Within r²SCAN, ScIr2 on ZnO(000-1) is found to have an interface energy per unit area of -2.35 J m-2.
Within r²SCAN+rVV10 with HSE06 band edges, ML PdSe$_2$ contacted by Cr(100) (remark: the sheet didn't stay whole; this method failed a lab check: a barrier's change between two contacts, against spectra) is found to have an n-type Schottky barrier of 1.394 eV and a p-type Schottky barrier of 0.851 eV.
Within r²SCAN+rVV10, P6$_3$/mmc MoTe$_2$(0001) with a Fm$\bar{3}$m Ni(110) overlayer (remark: this method failed a lab check: work of separation) is found to have an ideal work of separation of 1.39 J m-2.
Within r²SCAN+rVV10 with HSE06 band edges, Cmcm Ta3N5(001) on Pmc21 ScAlN2(100) [wurtzite (11-20)] is found to have a valence-band edge of Ta$_3$N$_5$ above that of ScAlN$_2$ of -0.46 eV and a conduction-band edge of Ta$_3$N$_5$ above that of ScAlN$_2$ of -2.44 eV.
Within r²SCAN+rVV10 with HSE06 band edges, a C2/m AlNbO$_4$(110)/Fm$\bar{3}$m PbSe(110) heterostructure is found to have a valence-band edge of AlNbO$_4$ above that of PbSe of -3.21 eV.
Within r²SCAN+rVV10, F$\bar{4}$3m CdSe(110) with an I$\bar{4}$2d ZnSnAs$_2$(110) overlayer is found to have a work of separation W$_{sep}$ of 1.16 J m-2, a minimum atom–atom separation across the interface of 2.48 Å and an interface dipole energy of -0.11 eV.
Within r²SCAN, the IrSi–InP(110) interface is found to have an interface energy per unit area of 1.18 J m-2.
Within r²SCAN+rVV10, P4$_3$2$_1$2 Y$_2$Ge$_2$O$_7$(100) with a P$\bar{6}$m2 NbN(10$\bar{1}$0) overlayer is found to have a closest atomic contact across the interface of 1.88 Å and an interface dipole potential of 0.75 eV.
Within HSE06, a P$\bar{4}$m2 InGaAs$_2$(100) [zincblende (110)]/I$\bar{4}$2d ZnSnP$_2$(110) heterostructure (remark: not checked against measurements) is found to have a valence-band edge of InGaAs$_2$ above that of ZnSnP$_2$ of 0.45 eV and a conduction-band edge of InGaAs$_2$ above that of ZnSnP$_2$ of -0.69 eV.
Within r²SCAN+rVV10 with HSE06 band edges, Pm$\bar{3}$m ScAl$_3$(100) deposited on R$\bar{3}$m NaN$_3$(01$\bar{1}$2) (remark: this method failed a lab check: a barrier's change between two metals on one substrate) is found to have an n-type Schottky barrier of 1.28 eV and a p-type Schottky barrier of 3.96 eV.
Within a dielectric-dependent hybrid + spin-orbit coupling, β-AlIn$_{0.5}$Ga$_{0.5}$O$_3$/β-Al$_{0.75}$In$_{0.25}$GaO$_3$, strained to β-AlIn$_{0.5}$Ga$_{0.5}$O$_3$ (010) is found to have a conduction-band edge of β-Al$_{0.75}$In$_{0.25}$GaO$_3$ above that of β-AlIn$_{0.5}$Ga$_{0.5}$O$_3$ of 0.440 eV, a calculated bandgap of β-AlIn$_{0.5}$Ga$_{0.5}$O$_3$ of 5.136 eV and a calculated bandgap of β-Al$_{0.75}$In$_{0.25}$GaO$_3$ of 5.467 eV.
Within r²SCAN, Mg2La on Si(001) is found to have an interface energy per unit area of 0.06 J m-2.
a P2$_1$/m TiS$_3$(101)/Cm AlGa$_3$N$_4$(010) [wurtzite (11-20)] heterostructure was studied in r²SCAN+rVV10 with HSE06 band edges, where its valence-band edge of TiS$_3$ above that of AlGa$_3$N$_4$ equals 0.87 eV and its conduction-band edge of TiS$_3$ above that of AlGa$_3$N$_4$ equals -1.78 eV.
amorphous Al$_{0.8}$Y$_{0.2}$O$_{1.5}$ on GaSb was studied in r²SCAN with hybrid band edges (remark: a learned potential made the glass; this method failed its lab check), where its conduction-edge offset (Al$_{0.8}$Y$_{0.2}$O$_{1.5}$ relative to GaSb) equals 2.418 eV and its valence-edge offset (barrier for holes) equals 3.958 eV.
Ir(111) bonded to YTaO$_4$(010) was studied in r²SCAN+rVV10 with HSE06 band edges, where its n-type Schottky barrier equals 1.61 eV.
Within r²SCAN+rVV10 with HSE06 band edges, a F$\bar{4}$3m ZnS(110)/F$\bar{4}$3m SiC(110) heterostructure is found to have a valence-band edge of ZnS above that of SiC of -0.49 eV and a conduction-band edge of ZnS above that of SiC of 0.69 eV.
Within r²SCAN with HSE06 band edges, the NiGe–diamond(100) interface (remark: this method failed its lab check) is found to have an n-type Schottky barrier of 4.33 eV and a p-type Schottky barrier of 0.97 eV.
Cmcm YGe(111) on Cmcm TaB(111) was studied in r²SCAN+rVV10, where its ideal work of separation equals 2.91 J m-2, its closest atomic contact across the interface equals 2.13 Å and its work function of YGe minus that of TaB equals -0.66 eV.
Within r²SCAN+rVV10 with HSE06 band edges, Pm$\bar{3}$m Ti$_3$InN(110) deposited on P$\bar{3}$m1 CaMg$_2$Bi$_2$(0001) (remark: this method failed a lab check: a barrier's change between two metals on one substrate) is found to have an n-type Schottky barrier of 0.31 eV.
Fm$\bar{3}$m Pt(110) with a Pnma YScO$_3$(100) overlayer was studied in r²SCAN+rVV10 (remark: an idealized interface; this method failed its lab check), where its inverse interface capacitance (electronic and ionic response) equals 0.6 m²/F and its relaxed-ion interfacial contribution to the equivalent oxide thickness equals 0.2 Å.
F-43m AlSb(110) on I-42m Cu2HgGeS4(110) was studied in r²SCAN+rVV10 with HSE06 band edges, where its valence-band edge of AlSb above that of Cu$_2$HgGeS$_4$ equals 0.07 eV and its conduction-band edge of AlSb above that of Cu$_2$HgGeS$_4$ equals 0.54 eV.
Within r²SCAN+rVV10, P-3m1 La2O3(0001) on P3121 BaZnO2(10-10) is found to have an ideal work of separation of 1.19 J m-2, a closest atomic contact across the interface of 1.94 Å and an interface dipole potential of -0.23 eV.
P4$_1$2$_1$2 TeO$_2$(101) with an Im$\bar{3}$m Ta(100) overlayer was studied in r²SCAN+rVV10, where its closest atomic contact across the interface equals 1.93 Å and its interface dipole potential equals -0.67 eV.
ScNi2 on 4H-SiC(000-1) was studied in r²SCAN, where its interface energy per unit area equals 1.07 J m-2.